DFT results

amorphous InGaZnO₄, O atom (bonded to 2 In and 1 Ga at 1.82 to 2.12 Å), defect-free, melt-quenched sample 1
functional: HSE06 on r²SCAN geometries
remark: such values missed their lab check; a learned potential made the glass
¹⁷O NMR quadrupolar coupling parameter C_Q: 4.19 MHz